Computed values

scandium substitution for nickel at the NiSi(101)/Si(111) interface, incorporated dose: 1.95x10^14 at/cm2 by HSE06 (remark: another sort of site lies lower; a lone dopant may differ; an idealized interface; the same calculation in r2SCAN failed its lab check) => interface segregation energy with respect to a bulk-like site in NiSi -2.03 eV, change in electron barrier height upon doping -0.13 eV
largely disordered Au3Ca/Al2O3 interface, interfacial oxygen 2 nm⁻² by r2SCAN with HSE06 band edges (remark: a learned potential made the glass; doubtful) => ΦBp 3.958 eV